First-principles data

## Cs4H2FBr [Pmmm]
rMS-RPBEl results
remark: doubtful: it includes the strain energy of another functional's geometry
excess enthalpy over a mechanical mixture of Pmmm Cs₄H₃Br and Pmmm Cs₄F₃Br: -5.646 meV atom⁻¹